First-principles data

At the PBEsol on r²SCAN+rVV10 geometries level, an isolated slab with 6 metal-atom layers built from bulk ferroelectric Pca21 HfO2 in the (111) orientation (polar axis c, with 1 × (OH⁻ added on the positive face and H⁺ added on the negative face), doped with 2 N for O and 1 O vacancy per 45 Å² cell, dopants in the outermost cation layer at the polarization's positive face) (remark: not checked against measurements; includes a lasting rearrangement of the host) shows a solution energy (taking up NH3 and giving off H2O) of 1.938 eV per N. According to r²SCAN+rVV10, a free-standing (101) film of 6 cation layers cut from anatase (I41/amd) TiO2 (2×1 cell, bare, doped with 1 N for O and 1 F for O per 39 Å² cell, dopants in the outermost cation layer) (remark: not checked against measurements) has a solution energy (taking up HF and NH3 and giving off H2O) of 1.118 eV per N and a change on doping in the vacuum-level step (face near the dopants minus far face) of -0.08 eV.